DFT results

Within r²SCAN, CoOsAl$_{2}$ [Fm$\bar{3}$m, cubic] is found to have a largest atom-resolved magnetic moment of 0.67 μ_B, a magnetisation μ$_{0M}$ of 0.00 T, a Fermi-level spin polarization magnitude of 0.00 % and an energy of the lowest non-ferromagnetic order relative to the ferromagnetic state of -12 meV per magnetic atom.

MnFe$_{6}$Hg [P4/nmm, tetragonal] was studied in r²SCAN (remark: the magnetic order is undecided), where its largest atom-resolved magnetic moment equals 3.71 μ_B, its magnetisation μ$_{0M}$ equals 2.16 T, its Fermi-level spin polarization magnitude equals 59 % and its energy of the lowest non-ferromagnetic order relative to the ferromagnetic state equals 2 meV per magnetic atom.

Within r²SCAN, Ta$_{6}$V$_{8}$Ge$_{3}$C$_{10}$As$_{3}$ [Pm, monoclinic] (remark: the magnetic order is undecided) is found to have a largest atom-resolved magnetic moment of 0.33 μ_B, a magnetisation μ$_{0M}$ of 0.03 T, a Fermi-level spin polarization magnitude of 1 % and an energy of the lowest non-ferromagnetic order relative to the ferromagnetic state of 0.0 meV per magnetic atom.

Within r²SCAN, EuY$_{17}$Ga$_{5}$SiO$_{36}$ [Cm, monoclinic] (remark: the magnetic order is undecided) is found to have a largest atom-resolved magnetic moment of 6.58 μ_B, a magnetisation μ$_{0M}$ of 0.10 T and an energy of the lowest non-ferromagnetic order relative to the ferromagnetic state of 0.0 meV per magnetic atom.

Within r2SCAN+rVV10, Cd$_{31}$CmPTe$_{23}$S$_{8}$ [Cm, monoclinic] (remark: the magnetic order is undecided) is found to have a largest atom-resolved magnetic moment of 6.69 μ_B.

Within r²SCAN, Ba$_{3}$Nb$_{2}$O$_{6}$N [I4/mmm, tetragonal] (remark: the magnetic order is undecided) is found to have a largest atom-resolved magnetic moment of 0.17 μ_B, a magnetisation μ$_{0M}$ of 0.04 T and a Fermi-level spin polarization magnitude of 40 %.

BaCuSi$_{2}$O$_{6}$ [Pc, monoclinic] was studied in HSE06 (remark: the magnetic order is undecided), where its largest atom-resolved magnetic moment equals 0.74 μ_B, its magnetisation μ$_{0M}$ equals 0.00 T and its energy of the lowest non-ferromagnetic order relative to the ferromagnetic state equals -2.9 meV per magnetic atom.

Within r²SCAN, VRhGa2 [Pmmn] is found to have a largest atom-resolved magnetic moment of 1.14 μ_B, a magnetisation μ$_{0M}$ of 0.00 T, a Fermi-level spin polarization magnitude of 0.00 % and an energy of the lowest non-ferromagnetic order relative to the ferromagnetic state of -13.9 meV per magnetic atom.